Simulation summary

1. La4Sb2PN2 [C2/m]: r2SCAN+rVV10 C11 63.6 GPa, C12 25.6 GPa, C13 17.4 GPa, C22 94.1 GPa, C23 44.5 GPa, C33 66.3 GPa
2. NbV3O8 [Cm]: r2SCAN+U C11 252 GPa, C12 112 GPa, C13 127 GPa, C22 304 GPa, C23 101 GPa, C33 263 GPa